monoclinic Li2O3Te(001) (C2/c) by r²SCAN+D4 => ionization energy 5.69 eV
monoclinic Br4RbTm(110) (C2/c) by r²SCAN+rVV10 (remark: 4f levels left out) => ionization energy 6.53 eV
Dion–Jacobson layered perovskite CsNb3O10Sr2(001) by r2SCAN meta-GGA => ionization energy 4.43 eV
orthorhombic Mg2S3Zn(110) (Cmc2_1) by r²SCAN+rVV10 => ionization energy 6.74 eV
tetragonal GaLiS4Zn2(102) (I-42m) by r2SCAN meta-GGA => ionization energy 6.21 eV
monoclinic O9ScV3(10-1) (C2/c) by r2SCAN meta-GGA => ionization energy 8.24 eV
AuO (C2/m), (100) surface by r²SCAN+rVV10 => ionization energy 5.48 eV
tetragonal GeIn2Te(110) (I-42d) by r²SCAN+rVV10 => ionization energy 4.82 eV
orthorhombic BeCaO5Y2(210) (Pna2_1) by r2SCAN meta-GGA => ionization energy 5.61 eV
triclinic Mo4Na6O18U(001) (P-1) by r2SCAN meta-GGA => ionization energy 7.29 eV
rhombohedral ScSn6Te8(01-15) (R-3) by r²SCAN+rVV10 => ionization energy 5.03 eV
trigonal BaO8Zn7(11-20) (P3m1) by r2SCAN meta-GGA => ionization energy 5.11 eV
orthorhombic CaO5Ti2(001) (Pmmn) by r2SCAN meta-GGA => ionization energy 5.73 eV
triclinic GaS2(010) (P-1) by r²SCAN+rVV10 => ionization energy 5.34 eV
tetragonal AgBa2O4Sc(110) (P4/mmm) by r2SCAN meta-GGA => ionization energy 4.90 eV
monoclinic BBaS3(10-2) (P2_1/c) by r²SCAN+rVV10 => ionization energy 5.91 eV